Simulation summary

| crystal | symmetry | system | experiment | theory | remark | result |
|---|---|---|---|---|---|---|
| YCo₃B₂ | P6/mmm, No. 191 | - | - | PBEsol | without LO-TO splitting | highest zone-center phonon frequency 619 cm⁻¹ |
| YCoF₆ | R3̄, No. 148 | - | - | LDA | - | net magnetic moment 0.50 μB per atom |
| Cs₃O₄F | I4/mmm, No. 139 | cell parameters taken from Rb₃O₄F | - | r2SCAN | without LO-TO splitting | highest zone-center phonon frequency 1227 cm⁻¹ |
| Fe₄CoNiB₄ | C2/m, No. 12 | - | - | LDA | - | net magnetic moment 0.72 μB per atom |
| T′-La2CuO4 | I4/mmm | - | - | r2SCAN | - | lowest optical phonon at the zone centre (negative if imaginary) 124.8 cm⁻¹ |
| FrCs₃I₄ | Cmmm, No. 65 | cell parameters taken from FrCs₃Br₄ | - | HSEsol | without LO-TO splitting | highest zone-center phonon frequency 99 cm⁻¹ |
| CdGe₂Cl₆ | C2/m, No. 12 | - | - | rVV10 | doubtful | hole mass (harmonic mean over directions) 1.750 m_e |
| SrCO₃ | Imm2, No. 44 | cell parameters taken from BaCO₃ | - | rSCAN | - | calculated smallest direct gap 4.585 eV |
| Mo₂CoB₂ | Immm, No. 71 | biaxial ε_∥ = +1%, (001) plane | - | HSE06 | - | volume 10.1 Å³ per atom |
| Sb₂Se₂Te | R3m, No. 160 | uniaxial strain ε = -2.4% along [11̄00] | - | rVV10 | without LO-TO splitting | highest zone-center phonon frequency 181 cm⁻¹ |
| orthorhombic PdSn | - | - | - | HSE06 | - | lowest optical phonon at the zone centre (negative if imaginary) 62.68 cm⁻¹ |
| Sc₂ZnIn | P4/mmm, No. 123 | - | - | r2SCAN+SOC | - | formation energy -0.50 eV per atom |
| LiAgGa₂S₄ | I4̄2m, No. 121 | biaxial ε_∥ = +2.4%, (001) plane | - | r2SCAN | - | calculated smallest direct gap 1.731 eV |
| Sc₃IrGa₂AlGe₂ | Amm2, No. 38 | - | - | PBEsol | - | bulk modulus 115 GPa |
| ZrCuPdAu | Pmmm | - | - | PBEsol | - | lowest optical phonon at the zone centre (negative if imaginary) 53.92 cm⁻¹ |
| ordered Sn₀.₁₂₅Ge₀.₁₂₅Si₀.₇₅ | Pmm2, No. 25 | at a pressure of 4 GPa | - | PET-OMAD-S (machine-learned potential) | without LO-TO splitting | highest zone-center phonon frequency 502 cm⁻¹ |
| Sr₂TaNO₃ | Cmcm, No. 63 | - | - | evGW0@PBEsol | - | calculated band gap 2.13 eV |
| Co₆Zn₃Si₂Ge | Cmmm, No. 65 | biaxial ε_∥ = +1%, (001) plane | - | r2SCAN | - | lattice constant a 3.951 Å; lattice constant b 11.88 Å; lattice constant c 5.670 Å; density 8.472 g/cm³; mean distance to the nearest neighbour 2.379 Å; shortest distance from Co to its first shell of neighbours 2.328 Å |
| SiGe | P-6m2 | - | - | r2SCAN | - | longitudinal speed of sound in a polycrystal 6.578 km/s; transverse speed of sound in a polycrystal 4.022 km/s; elastic Debye temperature 476.9 K |
| ordered Ge₀.₂Si₀.₈ | I4̄m2, No. 119 | - | - | Tersoff (force field) | - | lowest optical phonon at the zone centre (negative if imaginary) 101.8 cm⁻¹ |
| CuPt-ordered Ga₀.₅Al₀.₅As | - | at a pressure of 1.5 GPa | Ga0.5Al0.5As (alloy, F-43m) at ambient pressure: thermal conductivity = 11 W/(m K) (alloy) | PBEsol | - | lowest optical phonon at the zone centre (negative if imaginary) 60.72 cm⁻¹; mean lattice thermal conductivity at 300 K 36.07 W/(m K); lattice thermal conductivity across the c axis at 300 K 37.31 W/(m K); lattice thermal conductivity along the c axis at 300 K 33.60 W/(m K); mean lattice thermal conductivity at 300 K with a single isotope of each element 36.52 W/(m K) |
| ZnAl6SiN8 | P-42m | - | - | PET-MAD-S 1.6 (machine-learned potential) | - | elastic constant C44 185.6 GPa; Poisson's ratio (Hill average) 0.228; longitudinal speed of sound in a polycrystal 10.03 km/s; transverse speed of sound in a polycrystal 5.954 km/s; elastic Debye temperature 898.7 K |
| InSbS₄ | C2/m, No. 12 | - | - | PBEsol | - | elastic Debye temperature 230.4 K |
| TiO2-II | Pbcn | +3.6% shear strain between [001] and [100] | - | mBEEF | - | energy relative to the unstrained cell 5.884 meV/atom; shear stress 5.016 GPa |
| Pt₂Te | P6₃/mmc, No. 194 | - | - | MACE-MPA-0 (machine-learned potential) | - | volume 19.6 Å³ per atom |
| Hf₃ZrCN₃ | P4/mmm, No. 123 | - | - | r2SCAN | - | resistivity from phonons at 300 K (in the basal plane) 16.38 μΩ cm; resistivity from phonons at 300 K (along c) 25.69 μΩ cm; electron-phonon coupling constant λ 0.743; electrons' mean free path at 300 K 5.217 nm |
| Na | Im3̄m, No. 229 | biaxial ε_∥ = -2.25%, (111) plane | - | r2SCAN+D3(BJ)-ATM | doubtful: the k-mesh, or the interpolation on it, may be too coarse | energy relative to the unstrained cell 1.697 meV/atom |
| In₄PbS₃ | I4/mmm, No. 139 | - | - | r2SCAN | - | volume 24.2 Å³ per atom |
| Ti₂GeO | R3̄m, No. 166 | - | - | r2SCAN | - | resistivity times mean free path, ρλ (along c) 21.12 10⁻¹⁶ Ω m² |
| MnFeAl3 | Cmcm | - | - | PBEsol | - | formation energy -0.27 eV per atom |
| Ca2CdTeO6 | R3 | - | - | r2SCAN-L | - | mean electron effective mass 0.44 electron masses |
| SrMgCu₂Zn₂ | P3̄m1, No. 164 | - | - | r2SCAN | without LO-TO splitting | highest zone-center phonon frequency 258 cm⁻¹ |